| Formula | Symmetry | Theory | Calculated band gap [eV] |
|---|---|---|---|
| Al3GaSb2As2 | Pm | HSE06@PBE | 1.00 |